formula & theory & remark & thermochemical threshold energy at 0 K [eV] \\
\hline
the gas-phase dissociative electron attachment e⁻ + Si(nBu)F2 → Si(nBu)F⁻ + F & B2GP-PLYP-D3(BJ)//ωB97X-D3(BJ) & not checked against measurements & 4.80 \\